Simulation summary

triclinic O4 Rb1 Se1 (space group No. 2), with the lattice vectors of KSeO4 by MACE-MPA-0 (machine-learned potential) → lowest optical phonon at the zone centre (negative if imaginary) 32.71 cm⁻¹
rhombohedral Bi1 Rb1 Se1 Te1 (space group No. 160) by PBEsol → calculated smallest direct gap 1.279 eV
tetragonal Al2 Co3 V1 (space group No. 123) by SevenNet-0 (machine-learned potential) → volume 11.8 Å³/atom
Ba2SrPd6Sn3 (space group C2/m) by PBEsol → energy of formation -0.69 eV/atom
Rb2LiSb (space group Cmcm) by HSEsol → calculated band gap 1.35 eV
Pd2Al3Sn (space group Pn-3m) by HSE06 → energy of formation -0.64 eV/atom
SrTe (space group P63/mmc) by PBEsol on HSE06 bands+SOC → hole mobility at 300 K (in the basal plane) 69.95 cm²/(V s), hole mobility at 300 K (along c) 42.49 cm²/(V s), hole mobility at 300 K (along the stress) 69.95 cm²/(V s), hole mobility at 300 K (across the stress, on average) 56.22 cm²/(V s)
cubic Co2 Ga1 Ta1 (space group No. 225), -2.4% isotropic strain within the (001) plane by HSE06 → calculated band gap 0.00 eV